A C atom (in C6H7; bonded to 3 C, and to Ni of the surface) of reacted Pt(MeCp)Me3 (split into C2H6Pt (on Ni and Si), C6H7 (on Ni and Si) and CH3 (on Si)) on clean NiSi(010) (Pnma setting, b the shortest axis) (surface coverage 0.89 nm⁻²) was studied in r²SCAN+rVV10 (remark: the thin slab distorts; the surface is metastable, as it has a lower form; other products may be lower), where its min. C-C bond distance equals 1.39 Å, its maximum C–C bond length equals 1.49 Å, its r(C_ads–Ni_surf) equals 2.33 Å and its vertical position with respect to the top non-H surface atom prior to adsorption equals 2.4 Å.
Within r²SCAN+rVV10, a C atom (in C8H13Pt; bonded to 3 C and Pt) of reacted Pt(MeCp)Me3 (split into C8H13Pt (on Ge) and CH3 (on Ge)) on bare Ge(100) slab with p(2×2) dimer buckling (surface coverage 0.78 nm⁻²) (remark: other products may be lower) is found to have a min. C-C bond distance of 1.42 Å, a maximum C–C bond length of 1.49 Å, an internuclear distance of the carbon-platinum bond of 2.40 Å and a vertical position with respect to the top non-H surface atom prior to adsorption of 3.3 Å.
Within r²SCAN+rVV10, a surface C atom (bonded to 3 C, and to O of the adsorbate; 0.1 Å above the adsorbate-free surface's top heavy atom) beside intact adsorbed MoO2Cl2 on bare diamond(100), with symmetric dimers (2×1) (coverage 0.99 per nm²) (remark: partly dissociated, with a bond stretched by over 18%) is found to have a min. C-C bond distance of 1.53 Å, a maximum C–C bond length of 1.65 Å and a length of the C-O bond to the adsorbed species of 1.41 Å.